Calculated properties

According to LAK with a full core hole on r²SCAN geometries, an O atom (neighbours Ga at 1.77 Å (which has 4 O), Zn at 1.91 Å (4 O), Zn at 1.94 Å (5 O)) in InGaZnO4 (amorphous, low density, 5.53 g/cm³) (pristine, quenched model 2, 1 eV broadening, energies calibrated against the measured ZnO peak) (remark: not checked against measurements; a learned potential made the glass) has a peak cross-section of the O K-edge absorption (1st of 2 peaks) of 1.18 Mb and a peak cross-section of the O K-edge absorption (2nd of 2 peaks) of 0.99 Mb.